Within GGA-PBE, the Co-Ni-Ag compound Co<sub>2</sub>NiAg (#25) is found to have a magnetization M of 0.99 μB per atom.